Computed values

Within r2SCAN+D3(BJ), P2SbSeY4 in P2/m (remark: doubtful: it includes the strain energy of another functional's geometry) is found to have a formation energy per atom of -1.9 eV atom⁻¹.

Within r²SCAN, MgPb2S2Se2Sn in P2/m is found to have a formation energy per atom of -0.8 eV atom⁻¹.

Within PBEsol, NaBiSe2 (sodium bismuth selenide) in R3m is found to have a formation energy per atom of -0.7 eV atom⁻¹.

MoNiAl2 intermetallic in P4/mmm was studied in optB88-vdW, where its formation energy per atom equals -0.3 eV atom⁻¹.

Within LDA, RhIrAl2 intermetallic in Fm-3m is found to have a formation energy per atom of -1.0 eV atom⁻¹.

Within PET-OMat-S (machine-learned potential), ordered In0.2Al0.8P0.4As0.6 in R3m is found to have a formation energy per atom of -0.4 eV atom⁻¹.

RbCsMgBr4 in I4mm was studied in r²SCAN, where its formation energy per atom equals -2.0 eV atom⁻¹.

Ti2Ru6B (titanium ruthenium boride) in Fm-3m was studied in rVV10, where its formation energy per atom equals -0.3 eV atom⁻¹.

Mg3S4Se2Zn3 in P4mm was studied in r²SCAN, where its formation energy per atom equals -1.1 eV atom⁻¹.

RaPdBr6 (radium palladium bromide) in R-3m was studied in PBEsol, where its formation energy per atom equals -1.1 eV atom⁻¹.

Zr5MoN6 (zirconium molybdenum nitride) in P-6m2 was studied in HSE06 (remark: doubtful: it includes the strain energy of another functional's geometry), where its formation energy per atom equals -1.5 eV atom⁻¹.

ordered VNi2Al1.5Ga1.5 in I4/mmm was studied in LDA (remark: doubtful: it includes the strain energy of another functional's geometry), where its formation energy per atom equals -0.5 eV atom⁻¹.

Within SevenNet-l3i5 (machine-learned potential), NbAl5 intermetallic in Cm is found to have a formation energy per atom of -0.2 eV atom⁻¹.

Co6Ge2SiZn3 in Cmmm was studied in MS2 (remark: doubtful: it includes the strain energy of another functional's geometry), where its formation energy per atom equals -0.2 eV atom⁻¹.

Within optB88-vdW, ordered Rb0.5K0.5NaSe0.75S0.25 in I4mm (remark: doubtful: it includes the strain energy of another functional's geometry) is found to have a formation energy per atom of -1.2 eV atom⁻¹.

Within r²SCAN, GeSi5C6 in Pmm2 is found to have a formation energy per atom of -0.2 eV atom⁻¹.

Within LDA, Mg7Sb in P-6m2 is found to have a formation energy per atom of -0.1 eV atom⁻¹.

Within PET-OMAD-S (machine-learned potential), Nb4AlSnC2 (niobium aluminum tin carbide) in P-6m2 is found to have a formation energy per atom of -0.5 eV atom⁻¹.

Within r2SCAN+rVV10, FrRuF6 (francium ruthenium fluoride) in R-3 is found to have a formation energy per atom of -2.4 eV atom⁻¹.

Rb2LiBi intermetallic in Cmcm was studied in HSE06, where its formation energy per atom equals -0.5 eV atom⁻¹.

Within r²SCAN, ordered BaMg0.5Cd1.5Ge2 in C222 is found to have a formation energy per atom of -0.5 eV atom⁻¹.

ordered Ge0.625Si0.375 in R3m was studied in r²SCAN, where its formation energy per atom equals 0.0 eV atom⁻¹.

Within r²SCAN, Ti6InBi in P-6m2 is found to have a formation energy per atom of -0.2 eV atom⁻¹.

Within optB88-vdW, ordered ScAgAl0.75In0.25 in Imm2 (remark: doubtful: it includes the strain energy of another functional's geometry) is found to have a formation energy per atom of -0.4 eV atom⁻¹.